formula, system, theory, remark, ¹⁷O quadrupolar coupling constant C_Q [MHz], quadrupolar asymmetry parameter ηQ
amorphous InGaZnO4, "O atom (bonded to 1 In and 2 Ga; 1.71 Å from the defect) at interstitial H (charge -1; as a hydroxyl; nearest metals Zn at 2.5 Å, Ga at 2.6 Å, Ga at 2.6 Å, Zn at 2.7 Å and In at 3.0 Å)", r2SCAN, "such values missed their lab check; a learned potential made the glass; it may ionize in a larger cell; metals trap two of the electrons, and in HSE06 such forms are almost never as stable as charge +1; includes a lasting rearrangement of the glass", -4.83, 0.59